First-principles data

1. Pd8Gd3LaCd4 (Pm-3m): MACE-MPA-0 (machine-learned potential) (remark: doubtful: the cell and its end members may not have kept one structure) mixing energy relative to CdLaPd2 and CdGdPd2 in the R-3m structure 11.32 meV per atom